formula	space group	system	theory	remark	result
perovskite-type CaTiO3 with 2 Nb on the Ti sublattice and 1 vacancy on the Ca sublattice per 8 formula units	-	minimum-energy configuration among those examined, symmetry P1, at zero applied stress	r2SCAN+rVV10	not checked against measurements	average Ca bond length 2.463 Å; shortest nearest-neighbour bond length at Ca sites 2.295 Å; effective number of neighbours coordinating calcium 7.7; maximum Ca displacement from the ideal position 0.36 Å; average Nb bond length 1.969 Å; shortest nearest-neighbour bond length at Nb sites 1.870 Å
In2O3 with an amorphous structure	-	O atom (bonded to 4 In; 3.29 Å from the defect) at an O vacancy holding one H (charge +1; as H on metal; the missing O was bonded to 4 In; nearest metals In at 1.8 Å, In at 2.6 Å, In at 2.6 Å, In at 3.6 Å and In at 3.6 Å)	DFT (r2SCAN)	not checked against measurements; a learned potential made the glass; includes a lasting rearrangement of the glass; without the cell's charged background, about 0.2 eV higher per unit of positive charge; with the core hole its sign may differ	initial-state chemical shift of the O 1s binding energy from its mean in the defect-free film -0.11 eV; initial-state oxygen 1s core-electron binding energy minus that of the same atom without the defect -0.33 eV
amorphous In-Zn oxide (In:Zn = 1:3)	-	O atom (neighbours Zn at 1.90 Å (which has 3 O), Zn at 1.96 Å (4 O), Zn at 2.07 Å (4 O), In at 2.23 Å (6 O); 2.18 Å from the defect) at an O vacancy (charge +1; the missing O was bonded to 1 In and 3 Zn; nearest metals Zn at 1.9 Å, Zn at 2.0 Å, Zn at 2.1 Å, In at 2.2 Å and Zn at 3.1 Å)	DFT (r2SCAN)	not checked against measurements; a learned potential made the glass; it may ionize in a larger cell; this form is never the stable one in HSE06	one-third of the trace of the ¹⁷O hyperfine tensor -38.7 MHz; principal ¹⁷O hyperfine coupling constant of smallest magnitude -28.7 MHz; principal value of A(¹⁷O) with the second-largest magnitude -29.3 MHz; ¹⁷O hyperfine tensor eigenvalue of greatest magnitude -58.1 MHz
two-atom system of uncharged O and K in free space	-	zero of energy at infinitely separated atoms, lowest electronic state obtained	scalar-relativistic MP2	not checked against measurements	two-body interaction energy at 1.4 Å separation 3.190 eV; two-body interaction energy at 1.5 Å separation 1.305 eV; two-body interaction energy at 1.6 Å separation -0.150 eV; two-body interaction energy at 1.8 Å separation -1.960 eV
surface reaction Ti(N(CH3)2)2Cl2(ads) + AlCl2(ads) → Ti(N(CH3)2)2Cl(ads) + AlCl3(ads) on aluminum-terminated γ-TiAl(110)	-	-	optB88-vdW//rev-vdW-DF2	the same calculation in rev-vdW-DF2 missed its lab check	barrier height from the separately adsorbed reactants 0.45 eV
Pca21-phase HfO2 with calcium on 3.12% of its cation sites, 1.56% of its O sites vacant to compensate and a further 1.56% vacant without compensation	-	zero pressure, single Hf31CaO62 SQS realization, uniform (no nucleation or domain walls) switching through the tetragonal phase	r2SCAN+rVV10	this method missed its lab check; real films switch at far lower fields	forward intrinsic coercive field (maximum-slope estimate from the switching path) 15.3 MV/cm; Ec,int from the path's maximum slope, backward direction 13.2 MV/cm
MoF4 adsorbed on Mo(110) precovered with 23.2 B per nm²	-	1.12 nm² cell	optB88-vdW//rev-vdW-DF2	the same calculation in rev-vdW-DF2 missed its lab check on clean surfaces; an adsorbed state may be short-lived; a ligand has nearly left the adsorbed molecule	adsorption energy (negative values indicate binding) -3.18 eV; ΔE_ads relative to the clean surface (positive = weaker adsorption) 1.17 eV
β-N4Si3	P63/m	C atom occupying a Si lattice site complexed with a Mg atom occupying a Si lattice site, charge -2, atom: C with 3 N at 1.32 to 1.43 Å, part of the defect	r2SCAN ΔSCF	such values missed their lab check; less sure, as charge may have moved towards the hole	ΔEB(C 1s) relative to C_Si (q = 0) -1.83 eV; C 1s XPS shift due to final-state effects (referenced to carbon substituting for silicon in the 0 charge state) 0.04 eV
two-atom system of uncharged Li and Mo in free space	-	lowest state found, V(r)/(Z_1Z_2e²/4πε_0r)	scalar-relativistic r2SCAN	not checked against measurements	φ(r = 0.1 Å) 0.476; φ(r = 0.125 Å) 0.411; φ(r = 0.15 Å) 0.357; φ(r = 0.2 Å) 0.277; φ(r = 0.25 Å) 0.225; φ(r = 0.3 Å) 0.186
γ-ZrH	P42/mmc	r2SCAN structure	r2SCAN + Boltzmann transport with a constant relaxation time	this method missed its lab check on Hall coefficients for a constant mean free path; the mean Hall coefficient's sign depends on the scattering that is assumed; so anisotropic that a polycrystal's value can lie far from the mean	low-field Hall coefficient R0 for H ∥ a at T = 295 K -1.05 ×10⁻¹⁰ m³/C; ordinary part of the weak-field Hall coefficient at 295 K for H//c (RH < 0 if electron-like) 0.403 ×10⁻¹⁰ m³/C; direction-averaged ordinary low-field Hall coefficient RH at 295 K (negative for electrons) -0.565 ×10⁻¹⁰ m³/C
an O vacancy near the interface of amorphous HfO2 on amorphous InGaZn4O7	-	0.6 Å into the amorphous InGaZn4O7 from interface 1, at a site bonded to 1 Ga + 1 Hf + 1 Zn	TASK	one site in one model; shallow levels aren't counted; a nearby site is lower; a lower state of another sort isn't counted; includes a wider rearrangement of the stack; a lower structure may be missing	equilibrium charge state for EF = E_VBM of a-InGaZn4O7 2 e; stable charge state with the Fermi level at the conduction band minimum of a-InGaZn4O7 0.00 e
monoclinic ZrO2	P21/c	N on O's site next to interstitial H, charge +1, spin 1/2, on the O site with 3 Zr at a mean 2.09 Å, about C1 symmetry, nucleus: O with 3 Zr at 2.05 to 2.20 Å, 2.64 Å from the atom with the most spin	r2SCAN on HSE06 geometries	this charge is never the stable one; the sign means little, as η is near 1	¹⁷O quadrupole coupling constant -1.33 MHz
gas-phase dissociation AlHMe → AlH + CH3	-	-	r2SCAN-D4//ωB97X-D3(BJ)	not checked against measurements	bond dissociation energy D_0 2.10 eV
N on O's site in amorphous In-Ga-Zn oxide (In:Ga:Zn = 10:1:1)	-	at an O site originally bonded to In at 2.09 Å, In at 2.15 Å, In at 2.18 Å, Fermi level at the conduction band minimum, against ½N2 and ½O2	DFT (r2SCAN)	a learned potential made the glass; not checked against measurements, and a related check on crystals missed; a single hole may be bound too weakly; one site in one model	E_f (q = 0) 4.52 eV
the reaction Ir(hfac)(CO)2* → Ir(CO)2* + hfac* on Ir(211)	-	hfac: hexafluoroacetylacetonate	rev-vdW-DF2	-	breaking Ir-O bond distance at the TS 3.08 Å; abs(ν_imag) at the TS, rigid slab 49 1/cm; transition-state net Bader charge of the adsorbate -0.76 e; zero-point energy correction to the forward activation energy 0.01 eV
hydroxylated monoclinic HfO2 (-111) facet with 2.3 terminal OH and 2.3 μ-OH groups per nm²	-	F atom (bonded to Hf of the surface; accepting an H bond from O) of reacted XeF2 (split into Xe (on Hf) and 2 × F (on Hf)), coverage = 0.76/nm2	HSE06 ΔSCF on r2SCAN+rVV10 geometries	not checked against measurements; other products may be lower	ΔBE(F 1s) vs. F bonded to Xe in XeF2(g) -1.57 eV
amorphous InGaZnO4	-	O atom (bonded to 2 In and 2 Ga at 1.98 to 2.22 Å), defect-free, quenched sample 4	HSE06 on r2SCAN geometries	such values missed their lab check; a learned potential made the glass; the sign means little, as η is near 1	nuclear quadrupole coupling constant C_Q of ¹⁷O 1.25 MHz
substitutional Ta on one Si site 1.5 Å below the Si-terminated IrSi(011) surface	-	cell edges b₀ < a₀ < c₀	r2SCAN+rVV10 on rescaled rev-vdW-DF2 geometries	the same calculation in rev-vdW-DF2 missed its lab check on pure metals; a whole plane shifted sideways, so it may depend on the slab's size	Ta_Si defect formation energy with chemical potentials from solid Ta and solid Si 1.11 eV
m-phase ZrO2 (P21/c) with a cerium content of 6.25% of all cations	-	εxx = εyy = 0% referred to the polar phase's (001) plane, this phase's own lowest-energy orientation, one SQS realization, Zr30Ce2O64	HSE06 on r2SCAN+rVV10 geometries	not checked against measurements	relative energy with respect to the ferroelectric Pca2_1 film -40.9 meV per formula unit
Si dangling bond (backed by two O and one Ge) near the interface of SiO2 on Ge(001)	-	1.1 Å into the amorphous SiO2 from interface 2, total charge 0, reaction: Si• + HF → Si-F + H	LC-ωPBE	one path at one site in one model; the released atom ends up bonded, not free; not checked against measurements	initial-state energy on the reaction path, measured from the bare neutral dangling bond and isolated HF -0.13 eV; apparent activation energy relative to the separated neutral dangling bond and gas-phase HF 0.28 eV; E(separated products) − E(separated reactants) -0.69 eV
bimolecular gas-phase exchange ZnCl2 + SiH2Cl2 → ZnHCl + SiHCl3	-	-	ωB97X-D3(BJ)	-	length of the reacting Zn–Cl bond in the first reactant 2.08 Å; Zn–Cl Mayer bond order in the first reactant (reacting bond) 1.10; Hirshfeld partial charge on the Zn atom of the first reactant 0.56 e; length of the reacting Si–H bond in the second reactant 1.47 Å; Mayer bond order of the second reactant's reacting silicon–hydrogen bond 0.94; silicon partial charge in reactant 2 (Hirshfeld scheme) 0.35 e
an isolated pair of neutral Mg and Sr atoms	-	lowest electronic state found, relative to the separate atoms	scalar-relativistic r2SCAN	not checked against measurements	two-body interaction energy at 3 Å separation 0.484 eV; two-body interaction energy at 3.25 Å separation 0.118 eV; two-body interaction energy at 3.5 Å separation -0.067 eV; two-body interaction energy at 3.75 Å separation -0.147 eV
diamond cubic Si	Fd-3m	vacancy of Si next to interstitial O, charge -1, spin 1/2, about C2v symmetry, nucleus: Si with 4 Si at 2.36 to 2.37 Å, 6.08 Å from the atom with the most spin, mean of 2 alike	r2SCAN on HSE06 geometries	-	Voronoi spin population of the atom 0.014 electrons
freestanding 6-cation-layer (001) slab cleaved from bulk C2/m β-Ga2O3	-	indexed on a 12.2 × 3.0 × 5.8 Å cell, 2×1 cell, with 1 × (O replaced by 2 F) on each face per 37 Å² cell	LDA on r2SCAN+rVV10 geometries	not checked against measurements	surface energy σ (mean of both faces, relative to the crystal and free HF and H2O at 0 K) 0.78 J/m²; energy relative to the bulk β (C2/m) phase and free HF and H2O at 0 K 150.2 meV per cation; reaction energy ΔEr of the pristine film with HF, releasing H2O, per O replaced by 2 F (negative if favourable) -2.144 eV; absolute value of the vacuum-level discontinuity across the film 0.00 eV
amorphous In-Ga-Zn oxide (In:Ga:Zn = 1:3:6)	-	mean spectrum of 8 random O atoms, defect-free, quenched sample 3, 1 eV broadening, energy scale calibrated to ZnO's measured peak	r2SCAN with a full core hole	such values missed their lab check; a learned potential made the glass	O K-edge absorption onset at a cross section of 0.25 Mb 532.30 eV; O K-edge XAS intensity-weighted average energy (IWAE, 528–548 eV) 538.66 eV; O K-edge XANES peak energy (peak 1 of 2) 534.7 eV; photon energy of O K-edge absorption peak 2 of 2 537.7 eV
ordered Hf0.5Zr0.5O2	Pc	W atom occupying a Hf lattice site, total magnetic moment 1 μB for q = +1 and 2 μB for q = 0	hybrid DFT (HSE06)	the host also self-traps holes; such energies were too low in their lab check	vertical emission energy for radiative capture of a hole by the defect in charge state 0 2.51 eV; vertical valence-band-to-defect transition energy, initial charge +1 4.39 eV
H atom loss from gaseous CHF2CHF to form C2HF3	-	parent molecule: 1,2,2-trifluoroethyl radical	B2GP-PLYP-D3(BJ)//ωB97X-D3(BJ)	not checked against measurements	bond dissociation energy D_0 1.84 eV
N adatom on Ag(111)	-	-	RPBE	not checked against measurements	adatom adsorption energy E_ads (gas-phase atom as zero, negative if bound) -1.720 eV
wurtzite Al0.75Sc0.25N with Ga on 16.7% of the cation sites	-	(0001) film at -2% biaxial strain, one quasi-random Al28Sc12Ga8N48 cell, uniform polarization reversal through the layered hexagonal structure	DFT (PBEsol)	the same calculation in r2SCAN+rVV10 missed its lab check; real films switch at far lower fields	forward intrinsic coercive field (maximum-slope estimate from the switching path) 34.4 MV/cm; Ec,int from the path's maximum slope, backward direction 34.4 MV/cm
Co on Se's site in free-standing monolayer 2H-WSe2	-	-	hybrid DFT (HSE06)	a hybrid suits the metal reservoir poorly; not checked against measurements	formation energy when neutral (from hcp Co and solid Se) 3.41 eV
the bcc Mo(110) / L12 Ni3Si(111) junction	-	listed from the bottom up, matched at 12:4 surface cells, strained by up to 2.5%, each crystal's close-packed rows turned from the last one's by 7°	DFT (r2SCAN)	an idealized interface	σ_Bader(Mo, bottom) 2.9 e/nm²; net Bader charge per unit area of the upper Ni3Si -2.9 e/nm²
one Ne atom on free-standing pristine monolayer 1T-PtSe2	-	-	r2SCAN+rVV10	bonds of the sheet break open; may not be converged	zero-point vibrational energy (ZPVE) correction at the penetration transition state, referenced to the free gas 0.037 eV